DFT results

AuCd2CsP2 [C2/m] / r2SCAN+rVV10 / net magnetic moment μ 0.0 Bohr magnetons per atom
MgN4SSm2 [P4/nmm] / r2SCAN+rVV10 / V/N 17 Å³ per atom
HfS4Tl4 [I41/a] / PBE / net magnetic moment μ 0.0 Bohr magnetons per atom
F4FeLi [P-421m], transition: Néel / r2SCAN+U fit to orders / MFA antiferromagnetic transition temperature T_N by energy-mapping analysis 206 K / θCW (fit to energies of magnetic configurations) -217 K / magnon bandwidth W from a fit to the energies of magnetic configurations 22 meV / magnon velocity vm by energy-mapping analysis 7.3 km/s